Simulation summary

With r²SCAN, we obtain for La3GeTe2 (I4/mmm) a density of 6.17 g/cm³, an energy above competing phases of 49 meV/atom, a cohesive energy of 4.98 eV/atom and a states at Fermi level of 0.46 per eV per atom.

With r²SCAN, we obtain for Th5N4H8 (C2/c) a density of 8.93 g/cm³ and a cohesive energy of 5.15 eV/atom.

Calculations on VS (Pnma) (no spin) with r²SCAN yield a density of 5.10 g/cm³, a cohesive energy of 4.85 eV/atom and a states at Fermi level of 0.896 per eV per atom. When VS (phase not stated) is measured, the density is 4.89 g/cm³ (specific gravity).

With r²SCAN, we obtain for Ti6GaC5Sb (P-3m1) a density of 5.36 g/cm³, an energy above competing phases of 27 meV/atom, a cohesive energy of 6.36 eV/atom and a states at Fermi level of 0.24 per eV per atom.

With r²SCAN, we obtain for MgWN2 (P-6m2) a density of 9.95 g/cm³, an energy above competing phases of 121 meV/atom and a cohesive energy of 5.77 eV/atom.

Calculations on Ni5Be6 (Immm) with r²SCAN yield a density of 5.73 g/cm³, an energy above competing phases of 104 meV/atom, a cohesive energy of 4.52 eV/atom and a states at Fermi level of 0.31 per eV per atom.

Calculations on half-Heusler TiCoSn with r²SCAN yield a density of 7.17 g/cm³, an energy above competing phases of 91 meV/atom, a cohesive energy of 4.47 eV/atom and a states at Fermi level of 1.41 per eV per atom.

With r2SCAN+rVV10, we obtain for Y2N (R-3m) a density of 5.07 g/cm³, an energy above competing phases of 81 meV/atom, a cohesive energy of 5.77 eV/atom and a states at Fermi level of 0.34 per eV per atom.

Calculations on BaNd2S4 (Pnma) with r2SCAN+rVV10 yield a density of 4.92 g/cm³ and an energy above competing phases of -25 meV/atom. In experiments on it, the density is 4.83 g/cm³ (CaFe2O4 type, X-ray density).

With r²SCAN, we obtain for tetragonal magnesium manganite a density of 4.33 g/cm³, an energy above competing phases of -4 meV/atom and a cohesive energy of 5.15 eV/atom.

With r2SCAN+U, we obtain for Mg11Ni24SnO36 (Cmmm) a density of 5.83 g/cm³ and an energy above competing phases of 58 meV/atom.

With r²SCAN, we obtain for Ti5Mo3 (Pmm2) a density of 6.69 g/cm³, an energy above competing phases of 60 meV/atom, a cohesive energy of 5.07 eV/atom and a states at Fermi level of 1.42 per eV per atom.

Calculations on BaThSc2PtGeN (P4/nmm) with r²SCAN yield a density of 7.78 g/cm³, a cohesive energy of 5.62 eV/atom and a states at Fermi level of 0.392 per eV per atom.

With r²SCAN, we obtain for zinc-blende palladium hydride a density of 9.59 g/cm³, an energy above competing phases of -31 meV/atom, a cohesive energy of 3.33 eV/atom and a states at Fermi level of 0.22 per eV per atom. Experiment gives PdH (Fm-3m) a cohesive energy of 3.29 eV per atom.

Calculations on ZnGa2SiAs4 (P-42m) with r2SCAN+rVV10 yield a density of 5.06 g/cm³, an energy above competing phases of 23 meV/atom and a cohesive energy of 3.43 eV/atom.

With r2SCAN+rVV10, we obtain for Ta3Nb (Fm-3m) a density of 14.75 g/cm³, an energy above competing phases of 9 meV/atom, a cohesive energy of 7.95 eV/atom and a states at Fermi level of 1.26 per eV per atom.

Calculations on Ni12Pt12Si22BAs (P1) with r²SCAN yield a density of 9.63 g/cm³, an energy above competing phases of 44 meV/atom, a cohesive energy of 5.45 eV/atom and a states at Fermi level of 0.33 per eV per atom.

Calculations on ZnGe2Se3 (Pmmn) with r²SCAN yield a density of 4.99 g/cm³, an energy above competing phases of 69 meV/atom and a cohesive energy of 3.17 eV/atom.

With r²SCAN, we obtain for CaGe2O5 (P-1) a density of 4.94 g/cm³, an energy above competing phases of 67 meV/atom and a cohesive energy of 5.22 eV/atom. As measured, CaGe2O5 (phase not stated) has a density of 4.86 g/cm³.

With r2SCAN+rVV10, we obtain for Mg2CoN2 (Cmme) a density of 4.02 g/cm³, an energy above competing phases of 28 meV/atom and a cohesive energy of 4.26 eV/atom.

With r²SCAN, we obtain for BaMgSn (P4/nmm) a density of 4.67 g/cm³, an energy above competing phases of -89 meV/atom, a cohesive energy of 3.03 eV/atom and a states at Fermi level of 0.09 per eV per atom.

Calculations on LiZnI3 (P1) with r2SCAN+rVV10 yield a density of 4.34 g/cm³, an energy above competing phases of 44 meV/atom and a cohesive energy of 2.44 eV/atom.

With r2SCAN+rVV10, we obtain for MgCO3 (Pnma) a density of 2.96 g/cm³, an energy above competing phases of 45 meV/atom and a cohesive energy of 5.82 eV/atom. When MgCO3 (R-3c) is measured, the density is 2958 kg/m³ (293 K) and the cohesive energy is 2725 kJ/mol (standard enthalpy of atomization).

With r²SCAN, we obtain for B2O3 (boron oxide) (Pc) a density of 1.72 g/cm³, an energy above competing phases of 38 meV/atom and a cohesive energy of 6.69 eV/atom. When B2O3 (amorphous, vitreous) is measured, the density is 1.8766 g/cm³ (273 K). When B2O3 (phase not stated) is measured, the cohesive energy is 3145.7 kJ/mol (298 K, enthalpy of atomisation at 298.15 K).